Computed values

intermetallic Zn<sub>2</sub>Ga<sub>2</sub>Al<sub>3</sub> in P-1; r2SCAN; density of electronic states at ε<sub>F</sub> 0.34 per eV per atom